When the (001) face of thenardite (Na2SO4) (space group Fddd) (9.4 Å thick film) is calculated with LDA, the calculated electronic band gap is 4.38 eV.
We ran HSE06@PBE on the (11-20) face of ordered Ge0.75Si0.25 (space group R3m) (6.0 Å slab, dangling bonds saturated with H) and found that its calculated electronic band gap is 2.01 eV.
When ordered GaAl0.5In0.5O3 (space group R3) is calculated with PBEsol, the calculated electronic band gap is 2.36 eV.
We ran PBEsol on the (10-10) face of Li2NaH3 (space group P-3m1) (13.1 Å thick film) and found that its calculated electronic band gap is 2.75 eV.
We ran PBE on an isolated sheet of ordered InTe0.25Se0.5S0.25 and found that its calculated electronic band gap is 1.35 eV.
When the (010) surface of HfZrO4 (space group Pmmn) (7.2 Å film) is calculated with HSE06@PBE, the calculated electronic band gap is 5.47 eV.
When Mg3Cd3S4Se2 (space group P3m1) is calculated with HSE06, the calculated electronic band gap is 2.70 eV.
When AlBNP (space group P-6m2) is calculated with HSE06, the calculated electronic band gap is 0.48 eV.
When Zn6S5Se (space group P-4m2) is calculated with LDA, the calculated electronic band gap is 1.82 eV.
When ordered Sn0.5Ge0.5O2 (space group Cmmm) is calculated with PW91, the calculated electronic band gap is 1.28 eV.
We ran HSE06@PBE on the (11-20) surface of Zn2SeTe (space group P3m1) (6.1 Å film) and found that its calculated electronic band gap is 2.93 eV. Experimentally, bulk ZnSe0.5Te0.5 (alloy, F-43m) has a band gap of 2.3 eV.
When the (010) surface of LiInSe2 (space group Pna21) (8.4 Å film) is calculated with HSE06@PBE, the calculated electronic band gap is 2.79 eV. As measured, bulk LiInSe2 (Pna21) has a band gap of 2.86 eV.